Calculated properties

HfCoSi (Pnma), applied [001]–[100] shear of +5.4% by DFT-r2SCAN → mean density of states in a window of roughly ±0.4 eV centred on EF 0.644 states/eV per atom, E(ε) − E(0) 16.34 meV atom⁻¹, shearing stress 6.679 GPa
Sr2PtCoSi2 (P-4m2) by DFT (LDA) → mean density of states in a window of roughly ±0.2 eV centred on EF 0.457 states/eV per atom